Calculated properties

With DFT-r2SCAN, we obtain for VMnCoIr (space group Pmmm) a net magnetic moment μ of 1.5 Bohr magnetons per atom. With DFT-r2SCAN, we obtain for P1 Yb1 (space group Fm-3m) a mean Bader charge on ytterbium atoms of 1.64 e and a mean Bader charge on phosphorus atoms of -1.64 e. Calculations on CaRhIn6 (space group P4/mmm) with DFT-r2SCAN yield a heat of formation of -0.4 eV/atom. Calculations on Al1 Bi1 K2 Te4 (space group I-42m) with DFT-HSE06 yield a calculated band-gap energy of 1.1 eV. Calculations on Rb3Sr2PaSe6 (space group C2/m) with r2SCAN+rVV10 yield a heat of formation of -1.9 eV/atom. With DFT-r2SCAN, we obtain for Al5 Ge1 Sr5 (space group P-6m2) an elastic tensor component C11 of 70.2 GPa, an elastic tensor component C12 of 23.2 GPa, an elastic tensor component C13 of 22.4 GPa, an elastic tensor component C33 of 74.9 GPa and an elastic tensor component C44 of 21.9 GPa. With r2SCAN+rVV10, we obtain for ZrSnBr6 (space group C2/m) a Zr–Br nearest-neighbor distance of 2.62 Å and a Sn–Br nearest-neighbor distance of 2.93 Å. With r2SCAN+rVV10, we obtain for Sb1 Te3 Ti3 (space group P63/m) a magnitude of C_Q(Sb) of 37.6 MHz, a highest pure quadrupole resonance frequency of antimony of 11.1 MHz, an electric field gradient (EFG) V_zz at tellurium nuclei of 6.30 ×10²¹ V/m² and an EFG asymmetry (Te) of 0.49. Calculations on In2 Mg2 Ni3 (space group R3m) with DFT-r2SCAN yield an unscreened Drude plasma energy of 4.83 eV, a lowest unscreened intraband plasma energy over electric-field directions of 3.86 eV, a lowest-energy plasmon of 13.29 eV, a plasmonic FOM (−Re ε/Im ε) at 633 nm of 0.69, a solar absorptivity of the opaque material of 38 % and a T_lum (film thickness 10 nm) of 42 %. Calculations on Ni5 Sb1 Zr1 (space group P4/mmm) with DFT-r2SCAN yield an unscreened Drude plasma energy of 2.21 eV, a lowest unscreened intraband plasma energy over electric-field directions of 1.89 eV, a lowest-energy plasmon of 15.47 eV, a plasmonic FOM (−Re ε/Im ε) at 633 nm of 0.33, a solar absorptivity of the opaque material of 38 % and a T_lum (film thickness 10 nm) of 15 %. With DFT-r2SCAN, we obtain for Ag7 Mg1 (space group Fm-3m) an Ag 4d partial density of states at the Fermi level per eV per Ag atom of 0.042. Calculations on Ca1 H7 Na5 (space group Cmcm) with DFT-r2SCAN yield a heat of formation of -0.3 eV/atom.